Calculated properties

1. scission of AlH(CH3)2* into AlH(CH3)* and CH3* on Al-terminated θ CuAl2 (001), precovered with 2.2 1-(dimethylamino)-2-propanolate per nm², 1.83 nm² cell, dmap: 1-dimethylamino-2-propoxide: rev-vdW-DF2 (remark: this method puts whole depositions too far uphill; the layer rearranges into a higher form than its reference, and a lower one may exist; the surface itself rearranges) reaction energy E_rxn, non-interacting separate adsorbates -0.19 eV
2. O vacancy near the interface of an amorphous Al2O3 layer on a WSe2 monolayer, site in the amorphous Al2O3 film, 4.9 Å off interface 2, CN = 3 (Al): r2SCAN+rVV10 (remark: one site in one model; not converged with the cell's size; a lower structure may be missing; the same calculation in HSE06 missed its lab check) U_eff = E(q+1) + E(q−1) − 2E(q) at q = +1 -1.03 eV
3. CHCCHCCO on Rh(100): RPBE//rev-vdW-DF2 (remark: the same calculation in rev-vdW-DF2 missed its lab check on binding energies) G_ads (harmonic), 10 Pa, 200 °C -2.72 eV, G_ads (harmonic), 10 Pa, 300 °C -2.39 eV, G_ads (harmonic), 10 Pa, 400 °C -2.07 eV
4. Mo(110)/w-Al0.67Sc0.33N(0001)/Mo(110) capacitor in short circuit, 8 cation planes thick, ordered alloy with zigzag chains of the rarer cation, bcc Mo strained to fit the film, abrupt single-domain model, polarized from bottom to top, with one N vacancy in the layer of cation plane 3 from the bottom, one per 83 Å², neutral cell, planes counted from the interface that the polarization points away from: r2SCAN+rVV10 (remark: not checked against measurements) average cation charge from Bader analysis in cation layer 1 2.18 e, average cation charge from Bader analysis in cation layer 2 2.22 e, average cation charge from Bader analysis in cation layer 3 2.07 e, average cation charge from Bader analysis in cation layer 4 2.22 e, average cation charge from Bader analysis in cation layer 5 2.22 e, average cation charge from Bader analysis in cation layer 6 2.22 e
5. EtSH adsorbed on GaN(10-10), with one OH on each top Ga and one H on each top N, coverage 1.01 × 10¹⁴ cm⁻², molecular state: RPBE-D3//r2SCAN+rVV10 (remark: not checked against measurements) adsorption energy (negative if bound) -0.47 eV
6. a bilayer of HfSSe (S-Hf-Se from the bottom) on HfSSe (Se-Hf-S from the bottom) sliding from AcB CaB to AcB AbC stacking, sites lettered from the bottom, anions in capitals: LDA (remark: not checked against measurements) FK-model line energy of a shear stacking boundary 0.603 eV/nm, line energy of a tensile domain wall in the Frenkel-Kontorova model 0.949 eV/nm, tensile domain wall width (Frenkel-Kontorova model) 7.74 nm
7. amorphous GeSe2, reaction Se-Se + HCl → Se-Cl + H-Se of one molecule with one Se-Se bond, at one 2.34 Å bond picked for a low transition state and for a low product, with the attacked Se bonded to 1 Se and 1 Ge, and the leaving Se to 1 Se and 1 Ge at an angle of 101° to the bond: transition-state theory on r2SCAN+rVV10 (remark: not checked against measurements; a learned potential made the glass; other bonds change too; may be several orders of magnitude too high; the highest of 2 saddles; the attacked bond doesn't fully break; no tunnelling or back reaction) log10(k/s⁻¹) at 25 °C, with the molecule already next to the bond -10.1
8. AlTi2N (P6_3/mmc, No. 194), vacancy-assisted tin migration, substituting for Al, as a complex with a vacant Al site: r²SCAN (remark: not checked against measurements; activation energies built on it missed their lab check) Em in the (001) plane 0.77 eV, E_saddle,max (solute hops) − E_min (solute–vacancy pair) 0.61 eV
9. cubic yttrium(III) oxide (Ia-3, No. 206), substitutional zinc on the yttrium site, charge +2, spin 3/2, on the Y site with 6 O at a mean 2.28 Å, about C3 symmetry, nucleus: Y with 6 O at 2.21 to 2.36 Å, 2.31 Å from the atom with the most spin, mean of 3 alike: HSE (remark: a lower, rearranged state exists; the ground state is unsure; the isotropic part lacks core polarization) A_iso(⁸⁹Y) 2.32 MHz, ⁸⁹Y uniaxial hyperfine constant (A∥ − a_iso)/2 -0.05 MHz
10. In-Ga-Zn oxide (amorphous, 2:1:1 metal atomic ratio), O atom (bonded to 2 In and 1 Ga; 3.60 Å from the defect) at an O vacancy with one H 2.1 Å away (charge -1; as H on metal; the missing O was bonded to 2 In and 1 Ga; the metals nearest to the vacant site are Ga at 1.5 Å, In at 1.7 Å, In at 2.3 Å, Ga at 3.8 Å and In at 3.9 Å): r²SCAN (remark: such values missed their lab check; a learned potential made the glass; metals trap two of the electrons, and in HSE06 such forms are almost never as stable as charge +1) oxygen-17 quadrupolar coupling C_Q 3.74 MHz, EFG tensor asymmetry 0.18
11. reaction Co(Me-amd)2* → Co(CH3NC(CH2)NCH3)(Me-amd)* + H* on Si-terminated CoSi2(111) precovered with 6.1 I per nm², 1.49 nm² cell, Me-amd: N,N'-dimethylacetamidinate: harmonic transition-state theory on optB88-vdW//rev-vdW-DF2 (remark: the same calculation in rev-vdW-DF2 missed its lab check on clean surfaces' barriers; an adsorbed state may be short-lived; the surface itself rearranges; the search may have missed a lower arrangement of the layer; may be too fast, as any rise to the separated fragments isn't counted) log10 of the forward rate constant in s⁻¹ at 200 °C -9.5, log10 of the forward rate constant in s⁻¹ at 300 °C -5.9, log10 of the forward rate constant in s⁻¹ at 400 °C -3.4
12. an O vacancy with added H near the interface of SiO2 on the polar faces of 4H-SiC (model 3), 0.8 Å into the amorphous SiO2 from interface 1, the Si face, (0001), of 4H-SiC against SiO2: HISS (remark: one site in one model; one charge is only metastable; the passivant doesn't stay bonded at the defect; the same calculation in HSE06 missed its lab check) thermodynamic charge-state transition energy (+3/+2) measured from the valence band top of 4H-SiC -0.33 eV, thermodynamic charge-state transition energy (+3/+1) measured from the valence band top of 4H-SiC -0.70 eV, thermodynamic charge-state transition energy (+2/+1) measured from the valence band top of 4H-SiC -1.06 eV
13. O interstitial near the amorphous HfO2/amorphous InGaZnO4 interface, 0.7 Å into amorphous InGaZnO4 from interface 2, bonded to 1 Hf + 1 In + 1 O at charge +1 and to 2 Hf + 1 In at charge -2: r²SCAN (remark: one site in one model; the same calculation in HSE06 missed its lab check) U_eff = E(q+1) + E(q−1) − 2E(q) at q = 0 1.05 eV
14. adsorbate-free GaAs(110), reaction H2O → OH* + H* (dissociative adsorption), in-plane supercell area 1.35 nm²: RPBE//r2SCAN+rVV10 (remark: r2SCAN+rVV10 missed its lab check on barriers) Ea from the adsorbed state 1.43 eV, ETS relative to separated reactants 1.01 eV, reverse activation barrier Ea(rev) 0.55 eV
15. the reactant complex of the gas-phase protolysis WHCp2Cl + HCl → WCp2Cl2 + H2, singlet: ωB97X-D3(BJ) H–H distance (bond formed in the reaction) 2.67 Å, Mayer bond index for the H-H bond formed by the reaction 0.00
16. gas-phase dissociation MnCp(CO)2(PF3) → MnCp(CO)2 + PF3: B2GP-PLYP-D3(BJ)//ωB97X-D3(BJ) (remark: not checked against measurements; the double hybrid and the other functionals disagree; a ground state's spin is unsure; spin-contaminated) energy required to break the bond at T = 0 K 3.35 eV